HfVSe3Te (Pm) / r2SCAN+rVV10 / DOS within ~0.4 eV of EF 0.408 states/eV per atom / spin polarization near EF 63.21 % / largest atomic spin magnetic moment 1.655 Bohr magnetons
trigonal VSn2PtSe8 (P-3m1) / rev-vdW-DF2 / DOS within ~0.4 eV of EF 0.378 states/eV per atom / spin polarization near EF 53.04 % / largest atomic spin magnetic moment 1.444 Bohr magnetons
tetragonal Ni6InGaN (I-4m2) / DFT-r2SCAN / DOS within ~0.4 eV of EF 0.597 states/eV per atom
La2Au3Sn6 (I4mm) / DFT-r2SCAN / DOS within ~0.4 eV of EF 0.372 states/eV per atom
orthorhombic ZrNbFe2P2 (Pmn21) / DFT-HSE06 (remark: doubtful: the average over energy may be far from the value at the Fermi level itself, and can even change the other way) / DOS within ~0.4 eV of EF 0.380 states/eV per atom
MnNi4Au (P-1), on the lattice of MnPd4Au / DFT-HSE06 / DOS within ~0.4 eV of EF 0.327 states/eV per atom / spin polarization near EF -14.53 % / largest atomic spin magnetic moment 4.540 Bohr magnetons
orthorhombic SrLaZn2Si2 (Pmma) / TM / DOS within ~0.4 eV of EF 0.506 states/eV per atom
trigonal Mo2Sn2S7Se (P3m1), under an applied pressure of 1 GPa / DFT-HSE06 (remark: doubtful: the average over energy may be far from the value at the Fermi level itself, and can even change the other way) / DOS within ~0.4 eV of EF 0.211 states/eV per atom
orthorhombic Ti2Cr2CN3 (Cmm2) / SCAN+rVV10 / DOS within ~0.4 eV of EF 0.259 states/eV per atom / largest atomic spin magnetic moment 2.507 Bohr magnetons
Hf2CoAl3 (P63/mmc) / DFT-r2SCAN / DOS within ~0.4 eV of EF 0.597 states/eV per atom / spin polarization near EF 19.42 % / GH 106.1 GPa / Hill Young's modulus EH 253.1 GPa / elastic stiffness c11 272.6 GPa / elastic stiffness c12 71.18 GPa
monoclinic SnZrV2Se8 (P2/m), under an applied pressure of 1 GPa / r2SCAN+D3(BJ) / DOS within ~0.4 eV of EF 0.449 states/eV per atom / spin polarization near EF 61.80 % / largest atomic spin magnetic moment 1.490 Bohr magnetons
orthorhombic LuSe5 (Cmcm) / TM / DOS within ~0.4 eV of EF 0.478 states/eV per atom